{"compound": "Y4PS3", "space_group": "Pm-3m, No. 221", "method": "PET-MAD-S 1.6 (machine-learned potential)", "shear modulus (Hill average) [GPa]": 45.81, "Young's modulus (Hill average) [GPa]": 117.6, "elastic constant C11 [GPa]": 221.9, "elastic constant C12 [GPa]": 24.84, "elastic constant C44 [GPa]": 25.86}
{"compound": "ordered Sc0.75In0.25N", "space_group": "C2/m, No. 12", "method": "MACE-MPA-0 (machine-learned potential)", "shear modulus (Hill average) [GPa]": 130.4, "Young's modulus (Hill average) [GPa]": 316.4, "Poisson's ratio (Hill average)": 0.214, "longitudinal speed of sound in a polycrystal [km/s]": 8.144, "transverse speed of sound in a polycrystal [km/s]": 4.915, "elastic Debye temperature [K]": 711.4}
{"compound": "MgLiRbF4", "space_group": "P4/mmm, No. 123", "method": "SevenNet-0 (machine-learned potential)", "lowest optical phonon at the zone centre (negative if imaginary) [cm⁻¹]": -46.06}
{"compound": "GaAs (gallium monoarsenide)", "space_group": "P63/mmc, No. 194", "method": "revPBE+D3(BJ)", "density of states within about 0.2 eV of the Fermi level [states/eV per atom]": 0.404, "mean Fermi velocity [10⁵ m/s]": 8.961, "energy relative to the zinc blende structure [meV/atom]": 247.9}
{"compound": "Ir3RhO8", "space_group": "Cmmm, No. 65", "system": "biaxially strained by +2% in the (001) plane, cell otherwise fixed", "method": "DFT (LDA)", "density of states within about 0.4 eV of the Fermi level [states/eV per atom]": 0.495, "mean in-plane stress, positive in tension [GPa]": 11.43}
{"compound": "AuCs2SbBr6", "space_group": "P4/mmm, No. 123", "method": "PET-MAD-S 1.6 (machine-learned potential)", "shear modulus (Hill average) [GPa]": 9.12, "Young's modulus (Hill average) [GPa]": 24.03, "elastic constant C11 [GPa]": 54.49, "elastic constant C12 [GPa]": 18.77, "elastic constant C13 [GPa]": 12.79, "elastic constant C33 [GPa]": 22.12}
{"compound": "Zn5MgS6", "space_group": "R3, No. 146", "method": "DFT-PBEsol", "density [g/cm³]": 3.802, "mean distance to the nearest neighbour [Å]": 2.330, "lattice constant a [Å]": 6.622, "lattice constant c [Å]": 18.75, "mean distance from the S site to its 4 nearest neighbours [Å]": 2.343}
{"compound": "Co2PBr", "space_group": "P-6m2, No. 187", "system": "-1.5% (0001) biaxial strain", "method": "DFT-PBEsol", "mean Fermi velocity [10⁵ m/s]": 2.163, "energy relative to the unstrained cell [meV/atom]": 4.793, "mean in-plane stress, positive in tension [GPa]": -3.634}